First-principles data

Crystal  Symmetry  Method  Cell volume per atom [Å3/atom]
Bi2FeTe5  P-3m1  r²SCAN+rVV10  31.4